First-principles data

At the DFT-r2SCAN level, Be3Al2Si5C8 in P3m1 shows a magnetic moment per atom of 0.0 μ_B/atom.
At the DFT-r2SCAN level, Ba3VN3 in P6_3/m shows a mean atomic volume of 25 Å³/atom.
At the DFT-r2SCAN level, CaGeB2O6 in C2/c shows a calculated density of 4.41 g cm⁻³, an energy relative to competing phases of 102 meV/atom and a crystal binding energy relative to isolated atoms of 6.04 eV/atom.
According to DFT-r2SCAN, HgCdPCl2 in C2/m has a heat of formation of -0.8 eV/atom.